First-principles data

gas-phase reaction PbMe4 → PbMe3 + Me; ωB97M(2)//PBE0-D3(BJ); bond dissociation enthalpy at 298 K: 245.6 kJ mol⁻¹
gas-phase reaction AlH2(CF3) → AlH(CF3) + H; CCSD(T)//PBE0-D3(BJ) (remark: not checked against measurements); bond dissociation enthalpy at 298 K: 354.9 kJ mol⁻¹
the gas-phase reaction RhCp(CO)2 → RhCp(CO) + CO; PBE0-D3(BJ) (remark: not checked against measurements; a ground state's spin is unsure); bond dissociation enthalpy at 298 K: 239.1 kJ mol⁻¹; ΔS_rxn at 298 K and 1 bar: 155 J/(mol K)
gas-phase reaction BiH2(NHMe) → BiH2 + NHMe; CCSD(T)//PBE0-D3(BJ) (remark: not checked against measurements); bond dissociation enthalpy at 298 K: 190.9 kJ mol⁻¹
gas-phase reaction Mn(hfac)2 → Mn(hfac) + hfac, hfac: hexafluoroacetylacetonato; PBE0-D3(BJ) (remark: not checked against measurements); bond dissociation enthalpy at 298 K: 460.8 kJ mol⁻¹; ΔS_rxn at 298 K and 1 bar: 216 J/(mol K)
gas-phase reaction TeMe(SMe) → TeMe + SMe; CCSD(T)//PBE0-D3(BJ) (remark: not checked against measurements; spin-orbit coupling is treated only roughly); bond dissociation enthalpy at 298 K: 207.0 kJ mol⁻¹
the gas-phase reaction Ti(NMe2)3(dmae) → Ti(NMe2)3 + dmae, dmae: 2-dimethylaminoethoxo; PBE0-D3(BJ) (remark: not checked against measurements); bond dissociation enthalpy at 298 K: 412.9 kJ mol⁻¹; ΔS_rxn at 298 K and 1 bar: 224 J/(mol K)
gas-phase reaction AlMe(NMe2)2 → AlMe(NMe2) + NMe2; PBE0-D3(BJ) (remark: not checked against measurements); bond dissociation enthalpy at 298 K: 359.5 kJ mol⁻¹; ΔS_rxn at 298 K and 1 bar: 186 J/(mol K)
the gas-phase reaction SiMe3(OiPr) → SiMe3 + OiPr; r2SCAN-D4//PBE0-D3(BJ) (remark: not checked against measurements); bond dissociation enthalpy at 298 K: 464.0 kJ mol⁻¹
gas-phase reaction SnCl2(NCMe) → SnCl2 + MeCN, NCMe: acetonitrile; CCSD(T)//PBE0-D3(BJ) (remark: not checked against measurements); bond dissociation enthalpy at 298 K: 53.1 kJ mol⁻¹
gas-phase reaction SrEt2 → SrEt + Et; PBE0-D3(BJ) (remark: not checked against measurements); bond dissociation enthalpy at 298 K: 158.9 kJ mol⁻¹; ΔS_rxn at 298 K and 1 bar: 164 J/(mol K)
gas-phase reaction HfBr(OMe)3 → HfBr(OMe)2 + OMe; ωB97M-V//PBE0-D3(BJ) (remark: not checked against measurements); bond dissociation enthalpy at 298 K: 491.3 kJ mol⁻¹; ΔG_rxn at 298 K and 1 bar: 437 kJ mol⁻¹; ΔG_rxn at 500 K and 1 bar: 398 kJ mol⁻¹; ΔG_rxn at 700 K and 1 bar: 358 kJ mol⁻¹
gas-phase reaction MoCl5(OMe2) → MoCl5 + Me2O; r2SCAN-D4//PBE0-D3(BJ) (remark: this method missed its lab check); bond dissociation enthalpy at 298 K: 60.3 kJ mol⁻¹
gas-phase reaction AsMe2F → AsMe2 + F; ωB97M(2)//PBE0-D3(BJ); bond dissociation enthalpy at 298 K: 455.2 kJ mol⁻¹
gas-phase reaction LaCl3(OMe2) → LaCl3 + Me2O; CCSD(T)//PBE0-D3(BJ) (remark: not checked against measurements); bond dissociation enthalpy at 298 K: 118.8 kJ mol⁻¹
gas-phase reaction GaF3(NH2Me) → GaF3 + MeNH2; ωB97M(2)//PBE0-D3(BJ) (remark: this method missed its lab check); bond dissociation enthalpy at 298 K: 168.3 kJ mol⁻¹
gas-phase reaction WBr4 → WBr3 + Br; ωB97M-V//PBE0-D3(BJ); bond dissociation enthalpy at 298 K: 295.6 kJ mol⁻¹; ΔG_rxn at 298 K and 1 bar: 254 kJ mol⁻¹; ΔG_rxn at 500 K and 1 bar: 224 kJ mol⁻¹; ΔG_rxn at 700 K and 1 bar: 193 kJ mol⁻¹
gas-phase reaction SbI2 → SbI + I; ωB97M-V//PBE0-D3(BJ); bond dissociation enthalpy at 298 K: 186.1 kJ mol⁻¹; ΔG_rxn at 298 K and 1 bar: 155 kJ mol⁻¹; ΔG_rxn at 500 K and 1 bar: 133 kJ mol⁻¹; ΔG_rxn at 700 K and 1 bar: 110 kJ mol⁻¹
gas-phase reaction BMe3(OH2) → BMe3 + H2O; r2SCAN-D4//PBE0-D3(BJ) (remark: this method missed its lab check); bond dissociation enthalpy at 298 K: 9.1 kJ mol⁻¹
gas-phase reaction MgCl(NEt2) → MgCl + NEt2; CCSD(T)//PBE0-D3(BJ) (remark: not checked against measurements); bond dissociation enthalpy at 298 K: 300.5 kJ mol⁻¹
gas-phase reaction Mg(iPr)Cl → MgCl + iPr; ωB97M(2)//PBE0-D3(BJ) (remark: not checked against measurements); bond dissociation enthalpy at 298 K: 209.3 kJ mol⁻¹
the gas-phase reaction AlMe2(OiPr) → AlMe2 + OiPr; ωB97M(2)//PBE0-D3(BJ) (remark: not checked against measurements); bond dissociation enthalpy at 298 K: 498.6 kJ mol⁻¹
gas-phase reaction BCl2(acac) → BCl(acac) + Cl, acac: acetylacetonato; r2SCAN-D4//PBE0-D3(BJ) (remark: not checked against measurements); bond dissociation enthalpy at 298 K: 320.7 kJ mol⁻¹
gas-phase reaction La(triaz)3 → La(triaz)2 + triaz, triaz: 1,3-diisopropyltriazenido; ωB97M-V//PBE0-D3(BJ) (remark: not checked against measurements; the functionals disagree widely); bond dissociation enthalpy at 298 K: 464.2 kJ mol⁻¹; ΔG_rxn at 298 K and 1 bar: 398 kJ mol⁻¹; ΔG_rxn at 500 K and 1 bar: 350 kJ mol⁻¹; ΔG_rxn at 700 K and 1 bar: 302 kJ mol⁻¹